Simulation summary

According to HLE16, O6 Ta2 Zn1 (space group C2, no. 5) has a hole eff. mass (directional harmonic avg.) of 2.735 mₑ.